{"compound": "C12H20Cl2CuN4O12", "space_group": "P-1", "method": "r2SCAN+rVV10", "V_zz(Cu) [×10²¹ V/m²]": -9.61, "EFG asymmetry parameter η at the Cu site": 0.04, "absolute value of eQV_zz/h at the copper nucleus [MHz]": 51.1, "highest nuclear quadrupole resonance frequency of copper [MHz]": 25.6, "V_zz(Cl) [×10²¹ V/m²]": 0.76, "EFG asymmetry parameter η at the Cl site": 0.19}
{"compound": "monoclinic Ca3Ni2In3", "space_group": "C2/m", "method": "r²SCAN", "σ_abs/V for a small spherical nanoparticle in water at λ = 400–700 nm [μm²/μm³]": 25, "σ_abs/V for a small spherical nanoparticle in water at λ = 700–1350 nm [μm²/μm³]": 5.8}
{"compound": "tetragonal Mg2Rh5B2As", "space_group": "P4/mbm", "method": "r²SCAN", "spectral reflectance R(λ) at 450 nm [%]": 48, "spectral reflectance R(λ) at 550 nm [%]": 50, "spectral reflectance R(λ) at 633 nm [%]": 50, "spectral reflectance R(λ) at 650 nm [%]": 50}
{"compound": "orthorhombic TlCdScF6", "space_group": "Imma", "method": "r²SCAN", "calculated lowest direct energy gap with spin–orbit effects [eV]": 4.95}
{"compound": "triclinic C24H18N4", "space_group": "P-1", "method": "r2SCAN+rVV10 shifted to the HSE06 gap", "refractive index n at 25° from [010] (λ = 589 nm)": 1.72, "RI at 589 nm (28° from the c axis)": 1.97, "refractive index for 589 nm light polarised at an angle of 38° to the a-axis": 2.15}
{"compound": "tetragonal Sr2CaPd4Sb3", "space_group": "P-4m2", "method": "r²SCAN", "Fermi-level DOS projected onto Sr 4d orbitals (per eV per Sr atom)": 0.41, "Fermi-level DOS projected onto Ca 3d orbitals (per eV per Ca atom)": 0.22, "Fermi-level DOS projected onto Pd 4d orbitals (per eV per Pd atom)": 0.31, "Fermi-level DOS projected onto Sb 5s orbitals (per eV per Sb atom)": 0.041, "Fermi-level DOS projected onto Sb 5p orbitals (per eV per Sb atom)": 0.55}
{"compound": "orthorhombic Pa3SiN6", "space_group": "Cmc2_1", "method": "r²SCAN", "electron effective mass m_n* (density of states) [m_0]": 5.7, "conduction-band effective DOS at room temperature [per cm³]": 3.4e+20, "spacing of the two lowest conduction bands in the spin channel of the CBM [eV]": 0.00, "separation between E_c↑ and E_c↓ [eV]": 0.10, "m_h* [m_0]": 5.3, "hole DOS effective mass [m_0]": 4.8}
{"compound": "rhombohedral LiBiSeS", "space_group": "R3m", "method": "r2SCAN shifted to the HSE06 gap+SOC", "static refractive index n(0)": 3.44, "electronic dielectric constant": 11.8, "n at 589 nm": 4.16, "double refraction at long wavelengths": 0.197, "optical anisotropy Δn (589 nm)": 0.418, "direct optical absorption onset E_onset at 1 μm⁻¹ [eV]": 1.20}